Calculated properties

Formula & Symmetry & Case & Method & Remark & Result \\
\hline
SbGa2AlN4 & #111 & - & LAK & - & density of states within about 0.2 eV of the Fermi level 0.179 states/eV per atom \\
tetragonal perovskite PbTiO3 & - & -3% biaxial strain parallel to (001) & PET-OMat-S (machine-learned potential) & doubtful: it relaxed to a cell whose proportions differ from the given one's by over 8% & energy relative to the unstrained cell 14.11 meV/atom; mean in-plane stress, positive in tension -5.519 GPa \\